At the rVV10 level, CSe2 (carbon diselenide) (Cmce, no. 64) shows a theoretical band gap of 1.60 eV.
According to r2SCAN+D3(BJ), C6Cl2N4S2 (P21/c, no. 14) (at p = 2 GPa) has a theoretical band gap of 0.95 eV.
According to HSE06+D3, C16H24Cl2N2O4 (P-1) (+1% biaxial strain in the (001) plane) has a theoretical band gap of 2.59 eV.
According to GW (G0W0 from r2SCAN), ordered GaAs0.4Sb0.6 (I-4m2, no. 119) (uniaxial strain ∥ [110]: +0.8%) has a theoretical band gap of 0.91 eV.
At the rSCAN level, CePt (Pm-3m, no. 221) shows a theoretical band gap of 0.00 eV. In experiments on CePt (CrB type, Cmcm), the band gap is 0 eV (a metal, no gap).
According to DFT-PBEsol, BiNb2Te3 (P-3m1, no. 164) has a theoretical band gap of 0.00 eV.
At the MS2 level, Nb4ZnC2As (P-6m2, no. 187) shows a theoretical band gap of 0.00 eV.
At the DFT-PBEsol level, NbIr (P2/m, no. 10) shows a theoretical band gap of 0.00 eV. Measurements on NbIr (phase not stated) find a band gap of 0 eV (a metal, no gap).
At the HSE06+D3(BJ) level, W3ZrS7Te (P3m1, no. 156) shows a theoretical band gap of 0.00 eV.
At the DFT-r2SCAN level, Cd2Pb3O8 (C2/m, no. 12) shows a theoretical band gap of 0.50 eV.
At the DFT (LDA) level, AgAlO2 (P63/mmc) (-1.2% biaxial strain in the (11-20) plane) shows a theoretical band gap of 1.77 eV. In the lab, unstrained AgAlO2 (orthorhombic β, Pna21) shows a band gap of 2.95 eV.
At the DFT-HSE06 level, Ga4Al3As7 (R3, no. 146) shows a theoretical band gap of 1.98 eV.
According to DFT-r2SCAN, Ni2Al3 (I4/mmm, no. 139) (uniaxial strain ∥ [100]: +1.2%) has a theoretical band gap of 0.00 eV.
According to DFT-PBEsol, In3Al2N4As (Imm2, no. 44) has a theoretical band gap of 0.00 eV.
At the DFT-r2SCAN level, YCuGa (C2/m, no. 12) shows a theoretical band gap of 0.00 eV.
At the DFT-HSE06 level, YbFCl (P4/nmm, no. 129) (at p = 12 GPa) (remark: doubtful: two programs disagree under PBEsol; 4f levels left out) shows a theoretical band gap of 6.90 eV.